Computed values

The reaction C3H7O* → C3H7* + O* at a full inhibitor layer of isopropanol (bound by iPrOH → C3H7O* + ½ H2; 4.0 per nm²) on pristine W(110) (1.48 nm² cell) was studied in RPBE//r2SCAN+rVV10 (remark: r2SCAN+rVV10 missed its lab check on layers' densities and losses; a higher saddle may lie on the way; an unconfirmed saddle; its electronic state is in doubt), where its activation barrier equals 0.68 eV.
Within RPBE//r2SCAN+rVV10, the reaction MoO2Cl2 → MoO2Cl* + Cl* on molybdenum (110) surface with an ordered (2×1) oxygen adlayer in three-fold hollows at half-monolayer coverage (1.12 nm² cell) (remark: r2SCAN+rVV10 missed its lab check on barriers; a bond of the adsorbed molecule is much longer than in the gas; a lower path may exist; its electronic state is in doubt; other bonds change too; the path was followed in a higher electronic state) is found to have an activation barrier (from the adsorbed state) of 0.32 eV.
Within rev-vdW-DF2//r2SCAN+rVV10, the reaction C5H13O3Si* + H2O → C5H14O3Si + OH* at a full inhibitor layer of trimethoxy(propyl)silane (bound by Si(nPr)(OMe)3 + H* → SiC5H13O2* + CH4O; 1.8 per nm²) on H/O/TiN(111) with a full O layer on the next-layer N sites and an H:O ratio of 1:3, H sitting on O (1.62 nm² cell) (remark: r2SCAN+rVV10 missed its lab check on layers' densities and losses; a higher saddle may lie on the way) is found to have an activation barrier (from the adsorbed state) of 2.46 eV and a transition-state energy (relative to the separated reactants) of 1.82 eV.
The reaction Ru(cymene)(chd·H)* + H2 → RuH(cymene)* + chd·H2 on hydroxylated monoclinic ZrO2(-111), with 4.5 bridging OH per nm², carrying the product of O-H* + Ru(cymene)(chd) → O-Ru(cymene)(chd·H)* (1.33 nm² cell) was studied in HSE06-D3(BJ)//r2SCAN+rVV10 (remark: not checked against measurements; a lower path may exist), where its activation barrier (from the adsorbed state) equals 0.83 eV and its transition-state energy (relative to the separated reactants) equals 0.69 eV.
Within RPBE//r2SCAN+rVV10, the reaction O-H* + Ru(acac)3 → O-Ru(acac)2* + Hacac (Ru(acac)3 = tris(acetylacetonato)ruthenium) on non-crystalline RuO2 skin on Ru(0001) carrying 3.8 OH groups per nm² (native oxide of ruthenium, modelled) (1.57 nm² cell) (remark: r2SCAN+rVV10 missed its lab check on barriers; its electronic state is in doubt; one patch of a glass that a learned potential made) is found to have an activation barrier (from the adsorbed state) of 1.19 eV and a transition-state energy (relative to the separated reactants) of 2.03 eV.
Within HSE06-D3(BJ)//r2SCAN+rVV10, the reaction F* + Hf(NEtMe)4 → NEtMe* + HfF(NEtMe)3 (Hf(NEtMe)4 = tetrakis(ethylmethylamido)hafnium) on amorphous HfO2 with 6.7 F per nm² (1.19 nm² cell) (remark: r2SCAN+rVV10 missed its lab check on barriers; a higher saddle may lie on the way; crowded by its periodic images; one patch of a glass that a learned potential made; the slab has a lower form) is found to have an activation barrier (from the adsorbed state) of 0.77 eV and a transition-state energy (relative to the separated reactants) of -2.18 eV.
The reaction Si-H* + Ru(PhEt)(Et-chd) → Si-Ru(Et-chd)(PhEt·H)* (Ru(PhEt)(Et-chd) = (1-ethyl-1,4-cyclohexadiene)(ethylbenzene)ruthenium) on α-cristobalite SiO2(101) (Si-H coverage 4.9 nm⁻²) (1.63 nm² cell) was studied in ωB97M-V//r2SCAN+rVV10 (remark: r2SCAN+rVV10 missed its lab check on barriers; a lower path may exist), where its activation barrier (from the adsorbed state) equals 1.60 eV, its transition-state energy (relative to the separated reactants) equals 0.85 eV and its largest barrier from a minimum on the path itself equals 1.74 eV.
The reaction [C2H4S2]H* + Ru(EtCp)2 → [C2H4S2]Ru(EtCp)* + EtCpH (Ru(EtCp)2 = bis(ethylcyclopentadienyl)ruthenium) at a full inhibitor layer of 1,2-ethanedithiol (bound by ethanedithiol + NH2* → C2H5S2* + NH3; 3.4 per nm²) on amorphous Si3N4 with 4.3 NH2 and 4.3 NH per nm² (1.16 nm² cell) was studied in r2SCAN+rVV10 (remark: not checked against measurements; crowded by its periodic images; its edge-sharing tetrahedra may be unusually reactive; one patch of a glass that a learned potential made; the reference layer relaxed to a lower form; the slab has a lower form), where its activation barrier (from the adsorbed state) equals 1.69 eV.